First-principles data

1. Nb2Pd3Pt3 in Pmmm, 1/1 SL: PBEsol formation energy -0.59 eV/atom
2. HfZrNi2Si4 in P4mm: r2SCAN+rVV10 formation energy -0.67 eV/atom
3. diniobium carbide (Nb2C) in P-3m1: HSE06 (remark: doubtful: it includes the strain energy of another functional's geometry) formation energy -0.68 eV/atom; vs experiment: Nb2C (phase not stated): formation enthalpy = -186.3 kJ/mol (298 K)
4. BaIrS2 in Cmcm: TM (remark: doubtful: it includes the strain energy of another functional's geometry) formation energy -1.15 eV/atom
5. BaAu2Al2 in P4/nmm: MACE-MPA-0 (machine-learned potential) formation energy -0.60 eV/atom
6. ordered Zr1.5Ti1.5Sn in P-3m1, 2/2 SL: PBEsol formation energy -0.36 eV/atom
7. Pd2Te in P63/mmc: PBEsol formation energy -0.24 eV/atom
8. ordered Cs0.5Rb0.5AgCdSe2 in P-4m2, 1/1 SL: MS-PBEl (remark: doubtful: it includes the strain energy of another functional's geometry) formation energy -0.68 eV/atom